Computed values

Cs$_{2}$Ag$_{2}$SiC$_{3}$ (Pmm2) | r2SCAN | static dielectric constant 7.1
MgZn$_{3}$STe$_{3}$ (Pmm2) | r2SCAN | static dielectric constant 9.5
Ba$_{2}$SrPbTe$_{4}$ (P2/m) | PBEsol | static dielectric constant 18.7
CsLi$_{2}$ScBr$_{6}$ (R$\bar{3}$) | r2SCAN+D3(BJ) | static dielectric constant 7.0
CaNiF6 (R-3), +4.5% uniaxial strain along [1-100] | r2SCAN | static dielectric constant 5.6
RbLi2SbBr6 (R-3, No. 148) | r2SCAN | static dielectric constant 10.6
AuGaSe$_{2}$ (P4$_{2}$/m) | PBEsol | static dielectric constant 7.1
RbKAuAs (Amm2) | r2SCAN (remark: doubtful) | static dielectric constant 11.7
ZnAl$_{2}$O$_{4}$ spinel (Fd$\bar{3}$m) | r2SCAN+D3(BJ) | static dielectric constant 8.4 [experiment: static permittivity 8.71 (spinel, microwave frequency, transparent SPS ceramic)]
Mg$_{3}$CdO$_{4}$ (R$\bar{3}$m) | PBEsol | static dielectric constant 12.8
NaScBi$_{2}$O$_{6}$ (R3) | r2SCAN (remark: doubtful) | static dielectric constant 22.3
Li$_{2}$MgHgF$_{6}$ (R3), uniaxial strain ∥ [0001]: +3% | r2SCAN | static dielectric constant 9.0
Mg$_{3}$Zn$_{3}$HfO$_{8}$ (C2/m) | PBEsol | static dielectric constant 19.0
MgSb2O6 (P-31m) | r2SCAN+D3(BJ)-ATM | static dielectric constant 9.5
Sr$_{2}$CdO$_{2}$ClBr (I4mm) | PBEsol | static dielectric constant 22.6
Cs2CoS2F (P-3m1), +0.75% uniaxial strain along [0001] | r2SCAN | static dielectric constant 10.9
MgLa$_{2}$GeO$_{6}$ (R$\bar{3}$), uniaxial strain ∥ [11$\bar{2}$0]: +1% | r2SCAN (remark: doubtful: the cells may differ in a second way, such as a distortion that only some of them made, so their differences needn't come from the stated change) | static dielectric constant 24.5
AgCd$_{2}$InS$_{4}$ (I$\bar{4}$2m), -3% isotropic strain within the (001) plane | PBEsol (remark: doubtful) | static dielectric constant 10.7
TiSiO4 (I-4m2) | r2SCAN (remark: doubtful: two programs disagree under PBEsol) | static dielectric constant 14.3 [experiment: Ti0.5Si0.5O2 (alloy): static permittivity 23 (sol-gel film calcined at 600 C, 0.5 kHz to 13 MHz, approximate)]
BaSr$_{2}$Ga$_{4}$O$_{9}$ (R32) | r2SCAN (remark: doubtful) | static dielectric constant 23.6
Fr$_{2}$MgH$_{4}$ (I4/mmm) | r2SCAN | static dielectric constant 11.4
CaMg$_{2}$Al$_{2}$Se$_{6}$ (P1) | PBEsol | static dielectric constant 8.8
Al$_{2}$S$_{2}$Te (I4$_{1}$md) | LDA | static dielectric constant 8.7
BaSrPBr (R3m) | PBEsol (remark: doubtful) | static dielectric constant 13.7
CaZrTeO$_{6}$ (P312) | PBEsol | static dielectric constant 13.2
Cs$_{2}$PtH$_{2}$ (I4/mmm) | PBEsol | static dielectric constant 10.5
Na$_{2}$LiN$_{9}$ (C2/m) | r2SCAN | static dielectric constant 7.5
Cs2Na3LiF6 (C2) | r2SCAN+D3(BJ)-ATM | static dielectric constant 7.9
HfSn$_{2}$GeO$_{8}$ (Cmm2) | r2SCAN | static dielectric constant 14.7
Li$_{2}$RbPS$_{4}$ (I$\bar{4}$2m) | r2SCAN+D4 | static dielectric constant 7.0
SiC$_{2}$N$_{4}$ (Pn$\bar{3}$m), at 1 GPa | r2SCAN | static dielectric constant 4.5
Ti$_{4}$Pt$_{4}$PbSi$_{3}$ (I$\bar{4}$2m) | PBEsol (remark: doubtful) | static dielectric constant 24.7